DFT results

Within r2SCAN+D3(BJ), AuHS (Aem2) is found to have an a of 4.899 Å, a lattice parameter b of 7.076 Å and a unit-cell parameter c of 6.189 Å. the (001) tetragonal Au$_4$Cu$_4$Ge surface (I4/mmm, #139) (film 3.8 angstroms in thickness) was studied in r2SCAN+SOC (remark: doubtful), where its density of electronic states g(E) within roughly 0.2 eV on either side of the Fermi level equals 0.457 states/eV per atom. the (10$\bar{1}$1) rhombohedral Ti$_6$Ni$_7$ surface (R$\bar{3}$m, #166) (film 4.0 angstroms in thickness) was studied in LDA, where its density of electronic states g(E) within roughly 0.2 eV on either side of the Fermi level equals 1.527 states/eV per atom. Within r²SCAN, Sc substituting for Zr in ZrTiPd (P4/nmm) (1 in 8) is found to have an a of 3.188 Å, a unit-cell parameter c of 10.61 Å, an average of the 13 shortest interatomic distances from the doping site of 3.092 Å and a volume change per atom of -0.165 %.